According to r2SCAN on HSE06 geometries, a vacancy of B next to a vacancy of N in BN in F-43m (charge -1, spin 1/2, about Cs symmetry, nucleus: B with 4 N at 1.52 to 1.59 Å, 1.52 Å from the atom with the most spin, mean of 2 alike) (remark: in a test radical the isotropic part was over 25% off the all-electron value) has an isotropic component of the boron-11 hyperfine interaction of -19.0 MHz and an axial part b of the boron-11 hyperfine tensor (where A∥ = a + 2b) of 2.64 MHz.